crystal	space group	system	method	remark	substitution energy E<sub>sub</sub> [eV]
Pb<sub>5</sub>Sn<sub>2</sub>Se<sub>2</sub>Te<sub>5</sub>	Cm	Li substitutional on Pb (Li<sub>Pb</sub>) (site 2 of 5), 1 in every 15 substituted	PBEsol	-	-0.47
ordered InP<sub>0.4</sub>Sb<sub>0.6</sub>	Cm	Pb substitutional on In (Pb<sub>In</sub>) (site 3 of 5), 1 in every 15 substituted	r²SCAN	-	1.06
Ir	I4/mmm	Sc substituting for Ir, 1 in 36	PBEsol	-	-2.18
4Hb-TaS<sub>2</sub>	-	Sb substitutional on Ta (Sb<sub>Ta</sub>) (site 1 of 2), 1 in every 12 substituted	PBEsol	doubtful: it includes the strain energy of another functional's geometry	4.33
NbRu2Al	Fm-3m	Mo substituting for Al, 1 in 8	PBEsol	-	2.87
beta-ZnP2	P21/c	In substituting for Zn (site 1 of 2), 1 in 8	PBEsol	-	1.14
PdAg<sub>5</sub>	Cmmm	Au substitutional on Pd (Au<sub>Pd</sub>), 1 in every 6 substituted	PBEsol	doubtful	0.06
LaPdZn<sub>11</sub>	P-1	In substitutional on Zn (In<sub>Zn</sub>) (next to 1 Pd and 9 Zn), 1 in every 22 substituted	vdW-DF	doubtful: it includes the strain energy of another functional's geometry	0.60
ordered In<sub>0.5</sub>Ga<sub>0.5</sub>N	Pc	As substitutional on N (As<sub>N</sub>) (site 3 of 4), 1 in every 16 substituted	MACE-MPA-0 (machine-learned potential)	-	1.54
RuO2	P42/mnm	As substituting for Ru, 1 in 8	optB88-vdW	doubtful: it includes the strain energy of another functional's geometry	0.86
anorpiment (As<sub>2</sub>S<sub>3</sub>)	P-1	Br substitutional on S (Br<sub>S</sub>) (site 5 of 6), 1 in every 24 substituted	LDA	doubtful: it includes the strain energy of another functional's geometry	0.34
ordered Mg<sub>0.2</sub>Hg<sub>0.8</sub>Te	Cm	Al substitutional on Hg (Al<sub>Hg</sub>) (site 3 of 4), 1 in every 12 substituted	LDA	doubtful: it includes the strain energy of another functional's geometry	-0.53
CdZnSeTe	I212121	Hg substituting for Zn, 1 in 8	PET-OMat-S (machine-learned potential)	-	0.88
Ir<sub>3</sub>Si	I4/mcm	Hf substitutional on Ir (Hf<sub>Ir</sub>) (13-fold site), 1 in every 24 substituted	HSE06	-	-1.42
RbTe	P-62m	Bi substituting for Te (site 2 of 2), 1 in 18	MACE-MPA-0 (machine-learned potential)	doubtful	1.42
Mg3Cd3Se2Te4	P3m1	Zn substituting for Mg (site 2 of 3), 1 in 9	PBEsol	-	0.94
Rb<sub>2</sub>AuCl	R-3m	Br substitutional on Cl (Br<sub>Cl</sub>), 1 in every 7 substituted	r²SCAN+D4	-	0.30
BeCu2Br4	I-42m	Te substituting for Br, 1 in 20	r²SCAN	-	1.78
Sc2FeSi2	C2/m	Pb substituting for Si (3-fold site), 1 in 12	PET-OMat-S (machine-learned potential)	-	2.85
ordered Ge<sub>3.5</sub>Si<sub>3.5</sub>C	P1	Sn substitutional on Si (Sn<sub>Si</sub>) (site 2 of 7), 1 in every 14 substituted	rev-vdW-DF2	doubtful: it includes the strain energy of another functional's geometry	0.74
geikielite (MgTiO3)	R-3	Ru substituting for Ti, 1 in 14	mBEEF	doubtful: it includes the strain energy of another functional's geometry	7.30
Ga<sub>2</sub>Al<sub>3</sub>BN<sub>6</sub>	R3	Fe substitutional on Ga (Fe<sub>Ga</sub>) (site 2 of 2), 1 in every 8 substituted	MACE-MPA-0 (machine-learned potential)	-	1.99
TaAl	I4<sub>1</sub>/amd	Ge substitutional on Al (Ge<sub>Al</sub>), 1 in every 18 substituted	rMS-RPBEl	doubtful: it includes the strain energy of another functional's geometry	0.05
ordered AgGaS<sub>1.5</sub>Te<sub>0.5</sub>	C2	As substitutional on S (As<sub>S</sub>) (site 1 of 2), 1 in every 12 substituted	LDA	doubtful: it includes the strain energy of another functional's geometry	1.70